Calculated properties

formula  symmetry  theory  E_form [eV per atom]
KScSnBr6  P-31c  r2SCAN+rVV10  -1.6
nickel neptunium chloride (NiNpCl6)  P-31m  r2SCAN+U+rVV10  -1.6
CaMg(TeO3)2  C2/c  r2SCAN  -1.9
Cl3 F2 Pu2  C2/m  r2SCAN+U  -3.0
C3H10Cd2N2Se2  Cmc21  r2SCAN+rVV10  -0.3
thallium silver plutonium telluride (TlAgPuTe3)  Cmcm  r2SCAN+rVV10  -0.7
Cr3 O24 S6 Zn1  R3  r2SCAN+U  -1.7
yttrium rhodium germanide (YRh4Ge2)  Pnma  r2SCAN  -0.8
intermetallic Ba2PdZn4Ga3  P-4m2  r2SCAN  -0.4
intermetallic Pa2AgAl3  P63/mmc  r2SCAN  -0.3
CaReN2  P4/mmm  r2SCAN  -0.8
ordered Hf0.5Ti0.5RhBi  Pm  r2SCAN  -0.7